DFT results

Calculations on FeAl (space group Pm-3m) with PW91 yield a net moment of 0.35 μB/atom.
Calculations on RbMnTa2O7 (rubidium manganese tantalum oxide) (space group No. 26) with r2SCAN meta-GGA yield a net moment of 0.36 μB/atom.
Calculations on CdFe4P4S (space group No. 139) with r2SCAN meta-GGA yield a net moment of 0.85 μB/atom.
Calculations on the Co-Cu-Al compound Co4Cu3Al7 (space group No. 156) with DFT (PBEsol) yield a net moment of 0.21 μB/atom.